* 1T-HfSe₂: r2SCAN+D3(BJ) lattice constant a 3.751 Å, lattice constant c 6.209 Å, density 7.385 g/cm³, mean distance to the nearest neighbour 2.667 Å, mean distance from Se to its 3 nearest neighbours 2.667 Å; vs measured: a = 3.74, c = 6.14 Å (1T), density = 7.46 g/cm³
* Zr₂N₂S [No. 139]: DFT-HSE06 calculated smallest direct gap 2.108 eV
* CaPtSiN [No. 129]: DFT-HSE06 formation energy -1.10 eV/atom
* LaAgCdSb2 [P3m1]: optB88-vdW calculated smallest direct gap 0.429 eV
* HfPtSe₂Te₂ [No. 12]: optB88-vdW calculated band gap 0.00 eV
* rhombohedral LaFeO₃, -3% uniaxial strain parallel to [0001]: r2SCAN+rVV10 spin polarisation near the Fermi level -20.69 %, largest spin moment on one atom 3.875 μB, energy relative to the unstrained cell 8.011 meV/atom, uniaxial stress, positive in tension -6.851 GPa; vs measured: unstrained LaFeO3 (Pnma): ordered moment = 4.6 μB (for Fe)
* GaO [P63mc]: DFT-r2SCAN formation energy -1.09 eV/atom
* Zr₂CS MAX phase [No. 194]: rSCAN (remark: doubtful: it includes the strain energy of another functional's geometry) formation energy -1.60 eV/atom
* RuNi₄Al₅ [No. 123]: DFT-HSE06 density of states within about 0.2 eV of the Fermi level 0.313 states/eV per atom
* Zr₂AgZn [No. 123]: DFT-r2SCAN formation energy -0.14 eV/atom
* Nb₃Mo₂Ru [No. 123]: DFT-HSE06 density of states within about 0.4 eV of the Fermi level 0.478 states/eV per atom
* CoNiSn₄ [No. 123]: DFT-r2SCAN density of states within about 0.2 eV of the Fermi level 0.328 states/eV per atom, Drude plasma energy (mean over directions) 5.020 eV, Drude plasma energy (in the basal plane) 5.116 eV, Drude plasma energy (along c) 4.821 eV, resistivity times mean free path, ρλ (mean over directions) 17.36 10⁻¹⁶ Ω m², resistivity times mean free path, ρλ (in the basal plane) 16.83 10⁻¹⁶ Ω m²
* Mo₂ReSSe₅ [No. 8], biaxially strained by -0.8% in the (001) plane: r2SCAN+D3(BJ) (remark: without LO-TO splitting) highest zone-center phonon frequency 389 cm-1
* MgYAu4 [F-43m]: DFT-r2SCAN density 12.51 g/cm³, mean distance to the nearest neighbour 2.918 Å, lattice constant a 7.821 Å, mean distance from the Au site to its 6 nearest neighbours 2.765 Å
* BaAsO₃ [No. 225]: vdW-DF2 elastic Debye temperature 424.7 K
* Li₂MgGeS₂Se₂ [No. 5]: DFT-r2SCAN mean distance from the Mg site to its 4 nearest neighbours 2.540 Å